Formula, Symmetry, Functional, Result
Ca2FeNbO6, P2_1/c, DFT (r2SCAN), bulk elastic modulus 174 GPa
CsSeO2F, Pnma, DFT (r2SCAN), calculated smallest direct gap 3.13 eV
Ti4GeN3 (10-10), P6_3/mmc, DFT (r2SCAN), γ_surf 1.76 J m-2
FeBSe3, C2/m, DFT (r2SCAN), ΔEf -0.23 eV per atom